DFT results

Q: What does optB88-vdW give for a (100) slab of Ca₂MgPt₂ (approximately 9 Å thick, with Sr on the outermost Ca sites) (remark: doubtful)?
A: The mean density of states in a window of roughly ±0.2 eV centred on EF is 0.461 states/eV per atom.